Calculated properties

Formula & System & Functional & Remark & Result \\
\hline
pair of neutral Sb and Hg atoms in vacuum & lowest electronic state found, interaction energy divided by the bare nuclear Coulomb repulsion & scalar-relativistic r2SCAN & not checked against measurements & screening function (1.5 Å apart) 0.00102; screening function (1.6 Å apart) 0.000712; screening function (1.8 Å apart) 0.000339; screening function (2 Å apart) 0.000155; screening function (2.2 Å apart) 6.85e-05; screening function (2.4 Å apart) 2.82e-05 \\
gas-phase reaction SiMe2(OMe)2 + HF → SiMeF(OMe)2 + CH4 & - & r2SCAN-D4//PBE0-D3(BJ) & not checked against measurements; the barrier from the reactants' complex may be much higher & activation enthalpy at 298 K (one step, from separated reactants) 109.4 kJ/mol \\
SiO$_2$(101) surface (α-cristobalite) bearing 4.9 OH/nm² as single silanols & reaction O-MoCl4* + SiH4 → O-MoHCl3* + SiH3Cl (ligand swap with a co-reactant; following O-H* + MoCl5 → O-MoCl4* + HCl; the grafted Mo is bonded to one O of the surface), surface cell area 1.63 nm² & rev-vdW-DF2//r2SCAN+rVV10 & not checked against measurements & adsorption energy before reaction (negative if bound) -0.11 eV; reaction energy (from the separated reactants to the separated products) 0.20 eV; reaction energy (from the separated reactants to the adsorbed products, before desorption) -0.21 eV; desorption energy of the gaseous product 0.41 eV \\
AlN & point defect $\mathrm{Al_{N}}$, charge +1, spin 3/2, about C3v symmetry, nucleus: N with 4 Al at 1.86 to 1.91 Å, 3.19 Å from the atom with the most spin, mean of 6 alike & HSE & - & isotropic ¹⁴N hyperfine coupling a 5.28 MHz; axial ¹⁴N hyperfine coupling b (A∥ = a + 2b) 1.05 MHz; net spin on the atom (in its Voronoi cell) 0.061 electrons; net s spin on the atom (in its PAW sphere) 0.006 electrons; net p spin on the atom (in its PAW sphere) 0.037 electrons \\